DFT results

Calculations on the complexation reaction [AuCl(H₂O)] + Cl⁻ ⇌ [AuCl₂]⁻ + H₂O in aqueous solution with LC-ωPBE-D3(BJ)/SMD//B3LYP-D4 with no outer waters (remark: the same calculation in ωB97M-V/SMD missed its lab check; the method's mean absolute error on like measurements is 8.8 log units) yield a log stability constant (log₁₀ K) at 25 °C of 14.7.
Calculations on the reaction O-H* + HfCl4 → O-HfCl3* + HCl (first ligand exchange) on α-phase Al₂O₃(0001) surface after hydroxylation, with an areal density of bridging OH of 15.3 nm⁻² (A = 1.37 nm² per surface cell) with rev-vdW-DF2//r2SCAN+rVV10 (remark: r2SCAN+rVV10 missed its lab check on barriers; other bonds change too) yield a reverse barrier from the adsorbed products of 0.88 eV.
With r2SCAN-D4//ωB97X-D3(BJ), we obtain for the Pd(OH)⁺ + OH + 2e⁻ channel in electron ionization of gas-phase Pd(OH)₂ (remark: not checked against measurements) a thermodynamic threshold (T = 0 K) of 11.62 eV.
With r2SCAN meta-GGA, we obtain for an O atom (bonded to 1 In and 2 Ga; 3.58 Å from the defect) at interstitial H (charge +1; as a hydroxyl; nearest metals Zn at 2.4 Å, Ga at 2.5 Å, Ga at 2.6 Å, In at 2.8 Å and In at 3.0 Å) in a-InGaZnO₄ (low density, 4.75 g/cc) (remark: such values missed their lab check; a learned potential made the glass; includes a lasting rearrangement of the glass) a ¹⁷O QCC (C_Q) of -5.86 MHz and an EFG asymmetry parameter η of 0.89.
With PBE0-D3(BJ) on r2SCAN+rVV10 geometries, we obtain for one CO2 molecule in hydrogenated amorphous silicon carbon nitride (SiCN:H) with 39 at.% H (model composition Si₃₆N₂₂C₂₈H₅₄) (at the migration bottleneck of one glass model, centred 1.9 Å from the nearest atom before gas insertion, tightest contact 2.02 Å from guest C to host H) (remark: not checked against measurements; the glass is a bond-switching model; for the intact gas, which may also react with the glass) an overall permeation barrier along the optimal minimum-energy path (MEP) through the glass, referenced to the isolated gas species of 0.18 eV and an overall diffusion barrier along the optimal minimum-energy path (MEP) through the glass, referenced to the lowest-energy site of 0.49 eV.
Calculations on orthorhombic WYC₂ in Pnma (r²SCAN geometry, b < a < c setting) with r2SCAN + spin-orbit coupling yield a ballistic-limit conductance per cross-sectional area, current crossing the (001) plane of 0.328 ×10¹⁵ S/m², a ballistic-limit conductance per cross-sectional area, current crossing the (100) plane of 0.236 ×10¹⁵ S/m², a ballistic-limit conductance per cross-sectional area, current crossing the (010) plane of 0.396 ×10¹⁵ S/m², a ballistic-limit conductance per cross-sectional area, current crossing the (110) plane of 0.367 ×10¹⁵ S/m², a ballistic-limit conductance per cross-sectional area, current crossing the (101) plane of 0.274 ×10¹⁵ S/m² and a ballistic-limit conductance per cross-sectional area, current crossing the (011) plane of 0.387 ×10¹⁵ S/m².
With HSE06 hybrid DFT, we obtain for an Ag interstitial defect (Agᵢ) in monoclinic HfO₂ (remark: this charge state isn't settled) a shortest Ag–O bond length, q = -2 of 2.21 Å and a shortest Ag–O bond length, q = -3 of 2.23 Å.
With r2SCAN meta-GGA, we obtain for Sb on Zr's site in monoclinic ZrO2 in P21/c (charge +1) (remark: such values missed their lab check, which had only other elements) a ΔE_B(Zr 3d) w.r.t. perfect bulk (initial-state approx., 1 atom, 3.3 Å from defect center) of 0.17 eV, a ΔE_B(Zr 3d) w.r.t. perfect bulk (initial-state approx., 1 atom, 3.4 Å from defect center) of 0.27 eV, an initial-state chemical shift of the Zr 3d binding energy with respect to the defect-free host, averaged over 2 atoms located 3.5 Å from the center of the defect of 0.21 eV, an initial-state Zr 3d core-level binding-energy shift relative to the perfect crystal (single atom 3.6 Å from the defect center, lower value of the 2 inequivalent sites at that distance) of 0.03 eV, an initial-state Zr 3d core-level binding energy shift relative to the pristine crystal for an atom 3.6 Å from the defect center (higher value of 2 inequivalent site types at that distance) of 0.09 eV and a ΔE_B(Zr 3d) w.r.t. perfect bulk (initial-state approx., 1 atom, 3.9 Å from defect center) of 0.35 eV.